1. SnSe grown at 300 °C and anion share 1 with Na and Pb doping concentrations of 10^20 and 10^19.4 cm⁻³: VASP (PBEsol with hybrid band edges) log10 of the hole concentration in cm⁻³ 20.00, log₁₀ of the charge carried by compensating defects in e per cm³ 15.98, log10 of the solubility limit in cm⁻³ 19.42, supersaturation Δμ 0.163 eV
2. crystal of GaAs with zinc doping of 10^20.7 per cm³, thermally annealed at 425 °C following 1000 °C growth at anion share 0.7 under hydrogen at 10^−1.5 bar: our DFT code (r2SCAN) log10 of the hole concentration in cm⁻³ 20.70, log₁₀ of the charge carried by compensating defects in e per cm³ 17.69, log10 of the solubility limit in cm⁻³ 20.83
3. 4H-SiC, doped with 10^18.8 cm⁻³ Al, grown at 1350 °C with anion share 0.6 and 10^−1 bar of hydrogen: VASP (PBEsol with hybrid band edges) (remark: hydrogen from H2 or its compound with the anion, whichever gives it the lower chemical potential) log10 of the hole concentration in cm⁻³ 16.42, acceptor ionization energy EA 0.354 eV, log₁₀ of the charge carried by compensating defects in e per cm³ 15.9, supersaturation Δμ -0.00694 eV
4. AlP incorporating 47% InP and 10^16.6 beryllium atoms per cm³, grown at 720 °C with anion share 0.4 under a hydrogen pressure of 10^−1 bar and subsequently heat-treated at 550 °C: VASP (PBEsol with hybrid band edges) log10 of the hole concentration in cm⁻³ 16.57, log₁₀ of the charge carried by compensating defects in e per cm³ 14.59, supersaturation Δμ -0.265 eV